Simulation summary

Q: What does HSE06 hybrid DFT give for AgCu2MnSe4 (Ama2)?
A: The magnetization M is 0.3 μB per atom.